DFT results

When a wurtzite Al0.67Sc0.33N(0001) film sandwiched between two Mo(110) electrodes under short-circuit boundary conditions (8 cation planes thick, ordered alloy with zigzag chains of the rarer cation, bcc Mo strained to fit the film, single domain, with 1/3 F added for each outermost cation at its top interface) is calculated with r2SCAN+rVV10 (remark: not checked against measurements; an interface reacted), the difference between the polarities in the two interfaces' mean electron barrier (polarized up minus down) is -0.04 eV, the energy difference between the polarities (polarized up minus down) is -0.22 J/m² and the voltage on the top electrode that makes both polarities equally stable (to first order) is 0.10 V.

When Co_Mo at the coincidence interface of tetragonal MoSi2(110) with 3C-SiC(111) terminated by Si (substituting on the most open Mo site, one solute atom per 0.71 nm², matched at 4:9 surface cells, rotated by 0.1°, SiC strained by -2% and -2.3%) is calculated with r²SCAN (remark: not checked against measurements; an idealized interface, with no sites tried inside the SiC), the segregation energy from a substitutional site in bulk MoSi2 (negative if bound) is -1.40 eV.

When one impact of a neutral 25 eV Xe atom on fluorinated monoclinic HfO2(-111), with 18.3 F per nm² (incident along the normal, on a line that passes 1.14 Å from F 1.0 Å above the top and 1.30 Å from Hf 0.5 Å below the top, slab at 0 K) is calculated with r2SCAN molecular dynamics (remark: one trajectory, not a mean), the greatest depth of the Xe (below the host's highest atom, negative above it) is -0.68 Å, the closest approach of the projectile to any F atom is 2.11 Å, the closest approach of the projectile to any Hf atom is 2.18 Å and the closest approach of the projectile to any O atom is 2.44 Å.

We ran r2SCAN+rVV10 on tetragonal (P42/nmc) HfO2 with Si on 6.25% of the cation sites and Ce on 6.25% of the cation sites (stress-free, one quasi-random Hf28Si2Ce2O64 cell) (remark: this method missed its lab check; the tetragonal cell is distorted, and is tetragonal only on average) and found that its energy relative to the polar Pca21 phase is -58.6 meV per formula unit.